{"compound": "GeSiV", "space_group": "P3_112, trigonal", "method": "MS1", "remark": "doubtful: it includes the strain energy of another functional's geometry", "formation enthalpy [eV atom⁻¹]": -0.3}